Computed values

formula; space group; system; experimental value; theory; remark; result
Er2Pd5Au5; C2/m; -; -; r²SCAN; 4f moments left out; magnetization M 0.00 μB per atom
InGa2AlO6; P-1; -; -; HSE; -; magnetization M 0.00 μB per atom
trigonal ordered Li2Mg0.5Hg0.5; P-3m1, trigonal; (10-12) facet; -; r²SCAN; -; electron work function 2.86 eV
Gd2S3-type yttrium sesquioxide; -; -; "Y2O3 (Ia-3): band gap = 5.6 eV (approximate value); Y2O3 (cubic, Ia-3): band gap = 5.6 eV"; HSE; -; "computed minimum direct band gap 4.27 eV; computed SOC-corrected band gap 4.26 eV"